Computed values

crystal; space group; method; result
Fe2 Ga1 Ru1; P4/mmm, No. 123; DFT-r2SCAN; "nearest neighbours (Fe–Fe) 2.58 Å; nearest neighbours (Ru–Ga) 2.58 Å"
BaZnIn2Sn; I4mm; DFT-r2SCAN; "nearest neighbours (Zn–Sn) 2.69 Å; nearest neighbours (Zn–In) 2.78 Å; nearest neighbours (Ba–Sn) 3.66 Å"
nickel chromate; C2/m, No. 12; r2SCAN+U; "nearest neighbours (Cr–O) 1.61 Å; nearest neighbours (Ni–O) 1.98 Å"
Au1 In2 Te4; P3m1, No. 156; r2SCAN+rVV10; "nearest neighbours (Au–Te) 2.67 Å; nearest neighbours (In–Te) 2.76 Å"
Ni3 W1; Pmmn, No. 59; DFT-r2SCAN; "nearest neighbours (Ni–Ni) 2.47 Å; nearest neighbours (W–Ni) 2.49 Å"
Li2BiS3; P-1; DFT-r2SCAN; "nearest neighbours (S–S) 2.11 Å; nearest neighbours (Li–S) 2.41 Å; nearest neighbours (Bi–S) 2.56 Å"
Ag1 Al1 Ca1 F6; P3̄1c, No. 163; DFT-r2SCAN; "nearest neighbours (Al–F) 1.82 Å; nearest neighbours (Ca–F) 2.29 Å; nearest neighbours (Ag–F) 2.41 Å"
Cs2KYF6; Fm-3m; DFT-r2SCAN; "nearest neighbours (Y–F) 2.17 Å; nearest neighbours (K–F) 2.55 Å; nearest neighbours (Cs–F) 3.34 Å"
Sb1 Se5 Y6; C2/m, No. 12; r2SCAN+rVV10; "nearest neighbours (Y–Se) 2.83 Å; nearest neighbours (Y–Sb) 2.99 Å"
Cl7 Fe2 Rb2; C2/m, No. 12; r2SCAN+U+rVV10; "nearest neighbours (Fe–Cl) 2.22 Å; nearest neighbours (Rb–Cl) 3.21 Å"
In3 Pd2 Ti3; Immm, No. 71; DFT-r2SCAN; "nearest neighbours (Ti–Pd) 2.76 Å; nearest neighbours (Pd–In) 2.77 Å; nearest neighbours (Ti–Ti) 3.00 Å; nearest neighbours (In–In) 3.01 Å"
Br9 Cr2 Rb3 Tl1; P3̄m1, No. 164; r2SCAN+U+rVV10; "nearest neighbours (Cr–Br) 2.52 Å; nearest neighbours (Tl–Br) 3.08 Å; nearest neighbours (Rb–Br) 3.65 Å"